TaNbN (tantalum niobium nitride) (space group P3m1), Bi at the Nb position (Bi(Nb)), 1 out of 9 / DFT-PBEsol / electronic density of states near the Fermi level (within about 0.4 eV): 0.484 states/eV per atom
TaVMo₈Ge₃Si₃ (space group C2) / DFT (LDA) / electronic density of states near the Fermi level (within about 0.4 eV): 0.659 states/eV per atom
nickel cobalt sulfide (space group I4₁/amd), Pt at the Ni position (Pt(Ni)), 1 out of 4 / DFT (r2SCAN) / electronic density of states near the Fermi level (within about 0.4 eV): 0.486 states/eV per atom
Si₃C (space group P1̄), O at the C position (O(C)), 1 out of 8 / DFT (r2SCAN) / electronic density of states near the Fermi level (within about 0.4 eV): 0.073 states/eV per atom